Calculated properties

DFT-r2SCAN run on SrRuSi [P4/nmm] finished: Drude plasma frequency = 1.67 eV, √⟨v_F²⟩ = 3.22 ×10⁵ m/s, ρλ = 59.0 ×10⁻¹⁶ Ω m², lowest Drude plasma frequency = 0.78 eV, plasma frequency along the direction where it is highest = 1.97 eV, ρ_0λ along the best axis = 42.8 ×10⁻¹⁶ Ω m²
DFT-r2SCAN run on Hf2PdGa [Amm2] finished: Drude plasma frequency = 3.85 eV, √⟨v_F²⟩ = 3.60 ×10⁵ m/s, ρλ = 12.8 ×10⁻¹⁶ Ω m², lowest Drude plasma frequency = 2.91 eV, plasma frequency along the direction where it is highest = 4.47 eV, ρ_0λ along the best axis = 10.5 ×10⁻¹⁶ Ω m²
DFT-r2SCAN run on ZrIrIn [Pnma] finished: Drude plasma frequency = 2.85 eV, √⟨v_F²⟩ = 3.58 ×10⁵ m/s, ρλ = 22.9 ×10⁻¹⁶ Ω m², lowest Drude plasma frequency = 2.69 eV, plasma frequency along the direction where it is highest = 3.10 eV, ρ_0λ along the best axis = 21.0 ×10⁻¹⁶ Ω m²
DFT-r2SCAN run on Sr2Au6Ga3 [R-3c] finished: Drude plasma frequency = 3.37 eV, √⟨v_F²⟩ = 6.03 ×10⁵ m/s, ρλ = 28.3 ×10⁻¹⁶ Ω m², lowest Drude plasma frequency = 3.08 eV, plasma frequency along the direction where it is highest = 3.51 eV, ρ_0λ along the best axis = 26.3 ×10⁻¹⁶ Ω m²
DFT-r2SCAN run on LiCeZrS4 [Imma] finished: Drude plasma frequency = 0.63 eV, √⟨v_F²⟩ = 1.16 ×10⁵ m/s, ρλ = 256 ×10⁻¹⁶ Ω m², lowest Drude plasma frequency = 0.39 eV, plasma frequency along the direction where it is highest = 0.87 eV, ρ_0λ along the best axis = 172 ×10⁻¹⁶ Ω m²
DFT-r2SCAN run on Sc2MgZn3 [P-3m1] finished: Drude plasma frequency = 4.80 eV, √⟨v_F²⟩ = 5.30 ×10⁵ m/s, ρλ = 11.9 ×10⁻¹⁶ Ω m², lowest Drude plasma frequency = 4.67 eV, plasma frequency along the direction where it is highest = 5.04 eV, ρ_0λ along the best axis = 10.9 ×10⁻¹⁶ Ω m²
DFT-r2SCAN run on Mg14MnAl [P-6m2] finished: Drude plasma frequency = 4.77 eV, √⟨v_F²⟩ = 7.17 ×10⁵ m/s, ρλ = 16.6 ×10⁻¹⁶ Ω m², lowest Drude plasma frequency = 4.40 eV, plasma frequency along the direction where it is highest = 4.94 eV, ρ_0λ along the best axis = 15.3 ×10⁻¹⁶ Ω m²
DFT-r2SCAN run on Hf4Ni2SbP [Pm] finished: Drude plasma frequency = 2.83 eV, √⟨v_F²⟩ = 2.96 ×10⁵ m/s, ρλ = 20.2 ×10⁻¹⁶ Ω m², lowest Drude plasma frequency = 1.66 eV, plasma frequency along the direction where it is highest = 4.02 eV, ρ_0λ along the best axis = 11.1 ×10⁻¹⁶ Ω m²
DFT-r2SCAN run on HfCu2 [I4/mmm] finished: Drude plasma frequency = 3.09 eV, √⟨v_F²⟩ = 3.38 ×10⁵ m/s, ρλ = 20.8 ×10⁻¹⁶ Ω m², lowest Drude plasma frequency = 2.48 eV, plasma frequency along the direction where it is highest = 3.35 eV, ρ_0λ along the best axis = 16.5 ×10⁻¹⁶ Ω m²
DFT-r2SCAN run on Ca2AuSi2 [C2/m] finished: Drude plasma frequency = 3.09 eV, √⟨v_F²⟩ = 5.02 ×10⁵ m/s, ρλ = 27.7 ×10⁻¹⁶ Ω m², lowest Drude plasma frequency = 1.84 eV, plasma frequency along the direction where it is highest = 3.98 eV, ρ_0λ along the best axis = 19.0 ×10⁻¹⁶ Ω m²
DFT-r2SCAN run on Ni2Ir2Cu [P-1] finished: Drude plasma frequency = 2.34 eV, √⟨v_F²⟩ = 1.64 ×10⁵ m/s, ρλ = 16.6 ×10⁻¹⁶ Ω m², lowest Drude plasma frequency = 2.02 eV, plasma frequency along the direction where it is highest = 2.78 eV, ρ_0λ along the best axis = 12.4 ×10⁻¹⁶ Ω m²
DFT-r2SCAN run on La2AgIn2 [C2/m] finished: Drude plasma frequency = 2.35 eV, √⟨v_F²⟩ = 2.82 ×10⁵ m/s, ρλ = 27.3 ×10⁻¹⁶ Ω m², lowest Drude plasma frequency = 1.89 eV, plasma frequency along the direction where it is highest = 2.81 eV, ρ_0λ along the best axis = 20.3 ×10⁻¹⁶ Ω m²
DFT-r2SCAN run on Sr3Pd7Zn2 [R-3m] finished: Drude plasma frequency = 3.19 eV, √⟨v_F²⟩ = 4.51 ×10⁵ m/s, ρλ = 23.1 ×10⁻¹⁶ Ω m², lowest Drude plasma frequency = 3.17 eV, plasma frequency along the direction where it is highest = 3.24 eV, ρ_0λ along the best axis = 21.8 ×10⁻¹⁶ Ω m²
DFT-r2SCAN run on Fe6Rh5Ir [Immm] finished: Drude plasma frequency = 5.17 eV, √⟨v_F²⟩ = 4.03 ×10⁵ m/s, ρλ = 10.9 ×10⁻¹⁶ Ω m², lowest Drude plasma frequency = 5.08 eV, plasma frequency along the direction where it is highest = 5.28 eV, ρ_0λ along the best axis = 9.91 ×10⁻¹⁶ Ω m²
DFT-r2SCAN run on Ni3PdGe4 [Pm] finished: Drude plasma frequency = 4.88 eV, √⟨v_F²⟩ = 6.63 ×10⁵ m/s, ρλ = 14.4 ×10⁻¹⁶ Ω m², lowest Drude plasma frequency = 4.32 eV, plasma frequency along the direction where it is highest = 5.22 eV, ρ_0λ along the best axis = 12.5 ×10⁻¹⁶ Ω m²
DFT-r2SCAN run on V2Rh2Pd [P4/mbm] finished: Drude plasma frequency = 2.86 eV, √⟨v_F²⟩ = 2.60 ×10⁵ m/s, ρλ = 18.0 ×10⁻¹⁶ Ω m², lowest Drude plasma frequency = 2.10 eV, plasma frequency along the direction where it is highest = 3.98 eV, ρ_0λ along the best axis = 9.49 ×10⁻¹⁶ Ω m²
DFT-r2SCAN run on Sr2AgAu3In4 [P-4m2] finished: Drude plasma frequency = 4.98 eV, √⟨v_F²⟩ = 7.23 ×10⁵ m/s, ρλ = 14.9 ×10⁻¹⁶ Ω m², lowest Drude plasma frequency = 3.45 eV, plasma frequency along the direction where it is highest = 5.59 eV, ρ_0λ along the best axis = 11.7 ×10⁻¹⁶ Ω m²
DFT-r2SCAN run on Sr2Ag4GaAl3 [P-4m2] finished: Drude plasma frequency = 5.37 eV, √⟨v_F²⟩ = 7.39 ×10⁵ m/s, ρλ = 13.1 ×10⁻¹⁶ Ω m², lowest Drude plasma frequency = 4.33 eV, plasma frequency along the direction where it is highest = 5.82 eV, ρ_0λ along the best axis = 10.7 ×10⁻¹⁶ Ω m²
DFT-r2SCAN run on La3Au4Ga4 [Immm] finished: Drude plasma frequency = 4.02 eV, √⟨v_F²⟩ = 4.75 ×10⁵ m/s, ρλ = 15.3 ×10⁻¹⁶ Ω m², lowest Drude plasma frequency = 2.80 eV, plasma frequency along the direction where it is highest = 4.65 eV, ρ_0λ along the best axis = 11.0 ×10⁻¹⁶ Ω m²
r2SCAN+rVV10 run on Ba2CaAu3Bi4 [P-4m2] finished: Drude plasma frequency = 3.54 eV, √⟨v_F²⟩ = 9.99 ×10⁵ m/s, ρλ = 41.3 ×10⁻¹⁶ Ω m², lowest Drude plasma frequency = 1.25 eV, plasma frequency along the direction where it is highest = 4.24 eV, ρ_0λ along the best axis = 29.1 ×10⁻¹⁶ Ω m²
DFT-r2SCAN run on LiScPtAl [F-43m] finished: Drude plasma frequency = 4.21 eV, √⟨v_F²⟩ = 3.87 ×10⁵ m/s, ρλ = 11.2 ×10⁻¹⁶ Ω m²
DFT-r2SCAN run on Ba2ZnSi2 [C2/m] finished: Drude plasma frequency = 1.69 eV, √⟨v_F²⟩ = 2.36 ×10⁵ m/s, ρλ = 46.4 ×10⁻¹⁶ Ω m², lowest Drude plasma frequency = 1.21 eV, plasma frequency along the direction where it is highest = 2.08 eV, ρ_0λ along the best axis = 34.6 ×10⁻¹⁶ Ω m²
DFT-r2SCAN run on GdY2Cu3In3 [Amm2] finished: Drude plasma frequency = 3.11 eV, √⟨v_F²⟩ = 4.49 ×10⁵ m/s, ρλ = 25.4 ×10⁻¹⁶ Ω m², lowest Drude plasma frequency = 2.05 eV, plasma frequency along the direction where it is highest = 4.39 eV, ρ_0λ along the best axis = 14.1 ×10⁻¹⁶ Ω m²
DFT-r2SCAN run on YNiAl4 [Pmma] finished: Drude plasma frequency = 3.29 eV, √⟨v_F²⟩ = 3.96 ×10⁵ m/s, ρλ = 19.7 ×10⁻¹⁶ Ω m², lowest Drude plasma frequency = 2.99 eV, plasma frequency along the direction where it is highest = 3.47 eV, ρ_0λ along the best axis = 17.1 ×10⁻¹⁶ Ω m²